formula & space group & system & theory & remark & vacuum work function [eV] & experimental value \\
\hline
tellurium-I(10-11) & - & film 14.8 angstroms in thickness & HSE06 & - & 4.71 & Te (P3121): work function = 4.7 eV (polycrystal, preferred literature value) \\
monoclinic Zr3Ti2C5(010) & C2/m & film 9.2 angstroms in thickness & PBE & - & 4.01 & - \\
cubic InTe (indium monotelluride) & Fm-3m & (110) face, film 17.4 angstroms in thickness & revPBE+D3(BJ) & - & 4.14 & - \\
W3S4Se2 & - & Sb atom occupying a Se lattice site in a sheet, 25% Sb doping & r2SCAN & doubtful & 5.85 & - \\
orthorhombic PtNiGe2(010) & Pmc21 & film 17.9 angstroms in thickness & PBEsol & - & 4.77 & - \\
cubic Ta2NbIr(110) & Fm-3m & film 9.0 angstroms in thickness & PBEsol & - & 4.70 & - \\
orthorhombic TiNiGe2(100) & Pmn21 & film 7.7 angstroms in thickness & r2SCAN & - & 4.42 & - \\
monoclinic GaAl2(100) & C2/m & film 14.0 angstroms in thickness & PBEsol & - & 4.18 & - \\
trigonal In3AsSb2(11-20) & P-3m1 & film 8.2 angstroms in thickness & r2SCAN & - & 4.75 & - \\
Nb2C & P-3m1 & (11-20) surface, 6.3 Å film & PBEsol & - & 3.48 & - \\
hcp cadmium(0001) & P63/mmc & film 7.9 angstroms in thickness & PBE & - & 4.00 & Cd (P63/mmc): work function = 4.1 eV (average value) \\
B27-titanium monoboride(001) & - & film 9.1 angstroms in thickness & PBEsol & - & 3.72 & - \\
hexagonal HfZrN2(11-20) & P-6m2 & film 9.4 angstroms in thickness & LDA & - & 3.44 & - \\
monoclinic WMoSi4(100) & C2/m & film 15.8 angstroms in thickness & PBE & - & 4.49 & - \\
1T-vanadium disulfide & - & 2D sheet, 4 monolayers & r2SCAN & - & 5.63 & - \\
tetragonal PtCoGeSi(110) & P4mm & film 4.6 angstroms in thickness & PBEsol & - & 5.05 & - \\
tetragonal palladium(II) fluoride(001) & - & film 5.2 angstroms in thickness & PBE & - & 5.65 & - \\
TiTaO4 & I41md & (110) surface, 7.1 Å film & r2SCAN & - & 4.50 & - \\
HfSi (hafnium monosilicide) & - & thin (10-10)-oriented layer, thickness of about 13 Å, with substitution of the outermost Si by C & PBE & - & 4.05 & - \\
monoclinic Ni3In2Sb2(010) & Cm & film 6.1 angstroms in thickness & PBE & - & 4.43 & - \\
A7 antimony(11-20) & - & film 8.8 angstroms in thickness & PBEsol+D3(BJ) & - & 4.25 & Sb (R-3m): work function = 4.56 eV (approximate, photoelectric threshold) \\
TiMoN2 & P-3m1 & (10-10) surface, 4.9 Å film & PBEsol & - & 4.38 & - \\
FeB-type TiSi & Pnma & (001) surface, 9.9 Å film & rev-vdW-DF2 & - & 4.32 & - \\
ZrNi & - & thin (001)-oriented layer, slab thickness of about 8 Å & LDA & - & 3.62 & - \\
hexagonal ZrWC2(11-20) & P-6m2 & film 7.6 angstroms in thickness & WC & - & 3.07 & - \\
rock salt zinc oxide(110) & Fm-3m & film 4.6 angstroms in thickness & PBE+D3 & - & 5.01 & ZnO (wurtzite, P63mc): work function = 4.5 eV (nominal, varies with doping and surface) \\
orthorhombic IrCuGe2(010) & Pnnm & film 6.6 angstroms in thickness & PBEsol & - & 4.48 & - \\
B2 ruthenium aluminide(110) & Pm-3m & film 8.4 angstroms in thickness & PBE & - & 4.67 & - \\
Cu2Sb-type manganese aluminum germanide(100) & - & film 7.7 angstroms in thickness & PBEsol & - & 4.66 & - \\
PbGe & P3m1 & (11-20) surface, 3.9 Å film & AM05 & - & 3.74 & - \\
monoclinic VCo2NiSi2(010) & P21/m & film 3.5 angstroms in thickness & r2SCAN & - & 4.68 & - \\
B11 TiCu(001) & - & film 17.5 angstroms in thickness & PBEsol & - & 4.25 & - \\